DFT results

r2SCAN run on NiIr4 (R-3m) finished: bulk modulus = 335 GPa
r2SCAN run on TiPdAs (P-62m) finished: bulk modulus = 151 GPa